Simulation summary

With DFT-PBE, we obtain for ordered FeGe1.5Si0.5 (Fmm2) a density of electronic states g(E) within roughly 0.4 eV on either side of the Fermi level of 0.417 states/eV per atom and a maximum site-projected spin moment of 1.323 Bohr magnetons.
Calculations on ordered Si0.5Ge0.5 (R-3m) (+2% uniaxial strain along [11-20]) with DFT-PBEsol yield a mean atomic volume of 21.7 Å³/atom.
Calculations on AlN with DFT-HSE06 yield a calculated electronic band gap of 5.75 eV. Measurements on AlN (P63mc) find a band gap of 6.2 eV (adamantine, 300 K).
Calculations on Co9WTa2 (P-3m1) with DFT-PBE yield a ρ_calc of 12.57 g cm⁻³, an average nearest-neighbour interatomic distance of 2.538 Å, a unit-cell parameter a of 5.117 Å, a c lattice constant of 6.269 Å and a W-site bond length averaged over the 12 nearest neighbours of 2.544 Å.
With PET-OMat-S+D3(BJ) (machine-learned potential), we obtain for ordered W0.25Mo0.75S2 (P-6m2) a lowest optical-branch frequency at the BZ center (negative for an imaginary mode) of 17.56 cm^-1.
With DFT-PBEsol, we obtain for YAgCs2F6 (Fm-3m) (remark: doubtful) an isotropic Poisson ratio (VRH) of 0.382, a polycrystalline longitudinal sound velocity of 3.425 km/s, a v_t (polycrystal) of 1.495 km/s and a Debye characteristic temperature from elastic data of 187.2 K.
With MACE-MPA-0 (machine-learned potential), we obtain for Ir3Ti3GeSi2 (P-62m) a lowest optical-branch frequency at the BZ center (negative for an imaginary mode) of 77.34 cm^-1.
Calculations on TlSbPF (R3m) (+1.5% uniaxial strain along [1-100]) with DFT (LDA) (remark: doubtful: it relaxed to a cell whose proportions differ from the given one's by over 8%) yield a mean atomic volume of 21.5 Å³/atom.
Calculations on BeCdSi2P4 (I-4) (at 12 GPa) with DFT-PBE yield a calculated electronic band gap of 1.11 eV.
With DFT-PBE, we obtain for BiAuCs2I6 (P4/mmm) a ΔH_f of -0.88 eV per atom.
Calculations on Ga4Fe4Ca3 (I-43m) with DFT-PBE yield a ΔH_f of -0.24 eV per atom.
With DFT-PBEsol, we obtain for Cd4ZrCaSb4 (P2/m) (remark: doubtful) a density of electronic states g(E) within roughly 0.2 eV on either side of the Fermi level of 0.351 states/eV per atom.
With DFT-PBEsol, we obtain for HfFe2BaO6 (P4/mmm) (on the lattice of BaAl2HfO6) an average nearest-neighbour interatomic distance of 1.999 Å and a Fe-site bond length averaged over the 6 nearest neighbours of 1.881 Å.
Calculations on CrMnY2O6 (P-6m2) with DFT-r2SCAN yield a net magnetic moment μ of 0.70 μB/atom.
Calculations on Mg2SnZrS2O4 (I4/m) with MACE-MPA-0 (machine-learned potential) (remark: without LO-TO splitting) yield a highest-frequency Γ mode without LO–TO splitting of 765 cm^-1.
With DFT-r2SCAN, we obtain for AgNbZrLi (Pmm2) (-1% biaxial strain in the (100) plane) (remark: doubtful) a ΔE vs. the undeformed cell of 1.332 meV/atom.
Calculations on an ultrathin sheet of ZnCl2 with DFT-PBE yield an E_vac − E_CBM of 3.42 eV.
With DFT-PBE, we obtain for Rh6B2Sn5 (P-62m) (+0.8% uniaxial strain along [11-20]) a density of electronic states g(E) within roughly 0.4 eV on either side of the Fermi level of 0.308 states/eV per atom.
With DFT-PBEsol, we obtain for ordered PbHf0.5Ti0.5S3 (Amm2) a reciprocal of the direction-averaged inverse hole effective mass of 0.597 m_0.
Calculations on ordered Cd0.25Mg0.75F2 (C2/m) with revPBE+D3(BJ) yield a reciprocal of the direction-averaged inverse hole effective mass of 3.924 m_0.
Calculations on Sb2Te3 (R-3m) (+2% biaxial strain in the (0001) plane) with PET-OMat-S+D3(BJ) (machine-learned potential) yield a ΔE vs. the undeformed cell of 2.379 meV/atom and a mean in-plane normal stress in the tension-positive convention of 0.533 GPa.
With DFT-PBE, we obtain for SiO2 (C2/c) a m_e* of 0.55 m_0. In the lab, SiO2 (amorphous) shows an electron mass of 0.5 m_e (film, tunnelling effective mass, thermally grown thin oxide, Fowler-Nordheim tunnelling).
With GFN1-xTB (tight binding), we obtain for a sheet of Mo3S5Te a reciprocal of the direction-averaged inverse hole effective mass of 1.532 m_0.
Calculations on VFeO3 (R3c) (-3% biaxial strain in the (0001) plane) with DFT-r2SCAN yield a net magnetic moment μ of 1.12 μB/atom. As measured, unstrained VFeO3 (phase not stated) has a saturation moment per atom of 0.03 μB (4.2 K, at 11 kG, weak net moment, vibrating coil magnetometer).
Calculations on Zn3CoMnBe3 (P-4m2) with DFT-r2SCAN yield a calculated electronic band gap of 0.00 eV.
With DFT-PBEsol, we obtain for MoTaGeSi3 (Amm2) a density of electronic states g(E) within roughly 0.2 eV on either side of the Fermi level of 0.267 states/eV per atom.
Calculations on Li2BaSi4 (Ima2) with DFT-PBE yield a mean atomic volume of 23.3 Å³/atom.
Calculations on In3As2Sb (I-4m2) with DFT-PBEsol yield a bulk modulus of 51 GPa.
With PET-OMat-S (machine-learned potential), we obtain for In2MgS2Se2 (C2) a lowest optical-branch frequency at the BZ center (negative for an imaginary mode) of 68.24 cm^-1.
With DFT-PBEsol, we obtain for GaAlAsBi (I212121) (+2% biaxial strain in the (001) plane, other dimensions held) a ΔE vs. the undeformed cell of 7.583 meV/atom and a mean in-plane normal stress in the tension-positive convention of 2.240 GPa.
With GW (G₀W₀@PBE), we obtain for HfRbCsF6 (P3m1) (+3% uniaxial strain along [11-20]) a calculated electronic band gap of 10.22 eV.
Calculations on IrNiGeSi (Pm) (-2.25% biaxial strain in the (001) plane) with DFT-PBEsol yield a mean atomic volume of 13.4 Å³/atom.